Ni4P3S5 (space group R3, rhombohedral) | r2SCAN (remark: the magnetic order is undecided) | largest atomic moment 0.81 μB | magnetisation 0.07 T | size of the spin polarisation at Fermi level 28 % | lead of parallel spins over the best other order -28 meV per magnetic atom
NiNb2O10S2 (space group P-1, triclinic) | r²SCAN+U | largest atomic moment 1.72 μB | magnetisation 0.00 T | lead of parallel spins over the best other order -3 meV per magnetic atom